Simulation summary

crystal, case, method, calculated gap of the thin slab with its surface states (before the step) [eV], "highest occupied level of the slab (before the step, relative to vacuum) [eV]", "lowest unoccupied level of the slab (before the step, relative to vacuum) [eV]", "calculated gap of the thin slab with its surface states (after the step, with any gaseous product gone) [eV]", "highest occupied level of the slab (after the step, with any gaseous product gone, relative to vacuum) [eV]", "lowest unoccupied level of the slab (after the step, with any gaseous product gone, relative to vacuum) [eV]"
α-cristobalite SiO2(101) surface with 4.9 single silanols/nm², "etch step (*NH)2(*O)SiF + HF(g) + H2O(g) → (*NH)2SiF2 + *OH + H2O(g) (HF breaking the Si-O back bond, with H2O as the proton's relay; NH in place of two of the site's O neighbours), 1.63 nm² cell", HSE06-D3(BJ)//r²SCAN+rVV10, 6.76, -8.11, -1.35, 6.79, -8.17, -1.38